First-principles data

Formula & Space group & System & Functional & Remark & Result \\
\hline
amorphous In-Zn oxide (In:Zn = 2:1) & - & O atom (bonded to 2 In and 2 Zn at 2.05 to 2.19 Å), defect-free, quenched sample 2 & r²SCAN & such values missed their lab check; a learned potential made the glass & ¹⁷O NMR quadrupolar coupling parameter C_Q -3.60 MHz; quadrupolar asymmetry parameter η$_{Q}$ 0.05 \\
h-BN-like Ga$_{0.75}$Sc$_{0.25}$N with 4.17% Lu substitution on the cation sublattice, layers constrained to be planar & - & fully relaxed, single Ga$_{34}$Sc$_{12}$Lu$_{2}$N$_{48}$ SQS & r²SCAN & not checked against measurements & energy relative to the wurtzite phase 251.1 meV per formula unit \\
CH$_{2}$NC* → CH$_{2}$* + CN* on W(110) & - & - & rev-vdW-DF2 & - & N-C separation at the saddle point for the dissociating bond 1.91 angstrom; TS imaginary mode frequency with a frozen slab (absolute value) 520 1/cm; q$_{Bader}$(ads) at the TS -1.71 e; ZPE correction to the forward barrier -0.11 eV \\
isolated neutral Cl–V diatomic system & - & lowest-lying electronic state obtained & scalar-relativistic r2SCAN & - & ΔE from the lowest to the next-lowest electronic configuration found at R = 0.25 Å 0.79 eV; ΔE from the lowest to the next-lowest electronic configuration found at R = 0.4 Å 0.39 eV; ΔE from the lowest to the next-lowest electronic configuration found at R = 0.8 Å 0.88 eV; ΔE from the lowest to the next-lowest electronic configuration found at R = 0.9 Å 0.15 eV; ΔE from the lowest to the next-lowest electronic configuration found at R = 1 Å 0.74 eV; ΔE from the lowest to the next-lowest electronic configuration found at R = 1.1 Å 0.12 eV \\
gaseous ZnMeCl⁻ & - & doublet, anion of: chloro(methyl)zinc & ωB97X-D3(BJ) & - & Zn–C distance 2.036 angstrom; Zn–Cl distance 2.317 angstrom; θ_C-Zn-Cl 117 deg \\
Rh$_{2}$Si (rhodium silicide) & Pnma & Si_Rh-V_Rh pair & GGA-PBEsol & the same calculation in r2SCAN missed its lab check on diffusion in compounds & migration barrier along the a axis 1.33 eV; total activation enthalpy of diffusion along [100], ΔH$_{f}$ + ΔH$_{m}$, at stoichiometry and 300 °C 5.25 eV; E$_{m}$ (∥ a) from the lowest metastable minimum on the path 1.33 eV; b-axis migration barrier 1.04 eV; activation energy Q for diffusion ∥ b, defect formation energy plus migration barrier, stoichiometric compound at 300 °C 4.96 eV; migration energy along b, referenced to the lowest-energy metastable state on the migration path 1.04 eV \\
SiMe3(OEt) adsorbed on hydroxylated monoclinic HfO2(-111), with 2.3 terminal OH and 2.3 bridging OH per nm² & - & undissociated, 0.76 molecules/nm² & r2SCAN+rVV10 & - & deformation energy of the surface 0.26 eV; adsorbate strain energy (distortion/interaction analysis) 0.30 eV; interaction energy between the distorted adsorbate and distorted surface -1.85 eV; nonlocal dispersion component of E$_{ads}$ -0.59 eV \\
2×1 reconstruction of the clean Si(001) surface & - & reaction C2H4(g) → C2H4* (addition to dangling bonds; one C atom bonds to each site) at the two atoms of one dimer (bare Ge and bare Ge), slab model with a 2.36 nm² lateral cell & r2SCAN+rVV10 & - & distance between C and Ge at the transition state, the shorter of two bonds the reaction forms 2.16 angstrom; TS bond distance C-Ge, longer of the two bonds formed in the reaction 2.79 angstrom; lower bound on the size of the imaginary frequency along the reaction coordinate at the TS 151 1/cm \\
Mg-substituted rutile TiO$_{2}$ (8-f.u. supercell, 1 Mg_Ti, 1 oxygen vacancy) & - & pseudomorphic (110) film on SnO$_{2}$, lowest-energy arrangement identified, space group P1, parent rutile axes, a ≤ b & DFT-LDA & the same calculation in PBEsol on the r2SCAN+rVV10 structure missed its lab check; for one orientation of the dopants & clamped-ion permittivity ε$_{∞}$,a 5.64; optical dielectric constant along the b axis 5.78; high-frequency dielectric constant along c 6.16 \\
trimethyl(pyrrolidino)silane adsorbed on amorphous SiO2 with 4.1 OH per nm² & - & coverage 0.69 per nm², reacted: SiC7H18N (with H from the surface, unbound) & ωB97M-V//r2SCAN+rVV10 & the same calculation in r2SCAN+rVV10 missed its lab check; one small patch, and a learned potential made the glass; the surface is metastable, as it has a lower form; other products may be lower & reactive adsorption energy relative to the gas-phase molecule (negative = exothermic) -1.16 eV \\
tantalum phosphide & I4$_{1}$md & free-standing [100] NW (diameter 0.78 nm), 10 atoms per unit cell, composition Ta$_{5}$P$_{5}$, T = 300 K, transport along the wire axis, projected onto atomic spheres & r²SCAN & very sensitive to the Fermi level & ballistic conductance fraction at undercoordinated sites 91.0 % \\
C-substituted Si$_{3}$Ge (P-4m2, 6.25% of Ge atoms replaced, dopant density 7.5×10²⁰ cm⁻³) & - & ordered-alloy model, periodic arrangement of neutral dopant atoms, cell size and shape as in the undoped r2SCAN bulk & r²SCAN & not checked against measurements & mean linear eigenstrain of the cell -0.697 %; c-axis lattice strain upon cell relaxation -0.746 %; lattice strain perpendicular to the c axis upon cell relaxation -0.672 %; doping-induced linear strain coefficient β (ε = βN) -9.25 Å^3; theoretical energy gap change attributable purely to doping-induced lattice strain -0.043 eV \\
the reaction CH3C(CH2)NH* → CH3C(CH2)N* + H* on Ni/Si-terminated NiSi(111) & - & - & RPBE//rev-vdW-DF2 & - & activation energy from the adsorbed reactant 1.46 eV \\
Ru(CH3NC(CH3)NCH2)(Me-amd) adsorbed on Ru/Si-terminated CsCl-type RuSi(110) & - & Me-amd: N,N'-dimethylacetamidinate & rev-vdW-DF2 & - & minimum adsorbate–surface Ru–Si distance 2.29 angstrom; d$_{min}$(Ru_ads-Ru_surf) 2.67 angstrom; minimum adsorbate–surface C–Ru distance 2.18 angstrom; minimum adsorbate–surface N–Ru distance 2.12 angstrom; longest Ru–N bond in the adsorbed species 2.13 angstrom; longest C–N bond in the adsorbed species 1.48 angstrom \\
amorphous indium gallium oxide with an atomic In:Ga ratio of 2:1 & - & O atom (bonded to 3 In at 2.07 to 2.21 Å), undefected host, quenched structure no. 1 & LAK on r2SCAN geometries & such values missed their lab check; a learned potential made the glass & ¹⁷O NMR quadrupolar coupling parameter C_Q 3.64 MHz \\
disilicon dinitride oxide & - & primary knock-on oxygen atom, sinoite-type, a > b > c, coordinated by 2 Si, 200-atom cell, T = 0 K, initial velocity ~3° off [0$\bar{1}$0], 100° from a bond vector toward a neighbor & r2SCAN molecular dynamics & this method missed its lab check in oxides; from the kinematics of one head-on collision with a free atom & threshold H ion energy for any lasting displacement damage 56.0 eV; threshold He ion energy for any lasting displacement damage 19.5 eV; threshold B ion energy for any lasting displacement damage 13.0 eV; threshold F ion energy for any lasting displacement damage 12.6 eV; threshold Ar ion energy for any lasting displacement damage 15.3 eV; threshold As ion energy for any lasting displacement damage 21.6 eV \\